DFT results

We ran r2SCAN ΔSCF on r2SCAN+rVV10 geometries on a C atom (in C6H19GaHfN3O2; bonded to 3 H and N; one of 6 alike) of the adsorbed product of the step Ga-O-H* + Hf(NMe2)4 → Ga-O-Hf(NMe2)3* + HNMe2 (earlier: GaMe3 binds at O-H and loses Me as CH4, then H2O replaces the grafted group's Me with OH, releasing CH4 (twice)) on hydroxylated α-cristobalite SiO2(101) (single silanols, 4.9 OH/nm²) (θ = 0.61 nm⁻²) (remark: its lab check passed, but had no case like this; the product may have lower forms) and found that its C 1s core-level binding energy (CLBE, from the surface's pre-adsorption vacuum level, aligned to one measured peak) is 291.19 eV.